[HSE12s] GeBi2S2Te2 (space group R3m), sheet, 1 layer: calculated E_g^dir = 1.534 eV